Calculated properties

Si vacancy with 2 N in place of 2 C beside it near the interface of nitrided SiO2 on the polar faces of 4H-SiC, 3.2 Å into 4H-SiC from interface 1, Si face (0001) of 4H-SiC against nitrided SiO₂
functional: HSE06
remark: one site in one model; shallow levels aren't counted; a broken-symmetry spin state
most stable defect charge state at the valence-band edge of 4H-SiC: 0.00 e
equilibrium charge state at E_F = E_C in 4H-SiC: -2 e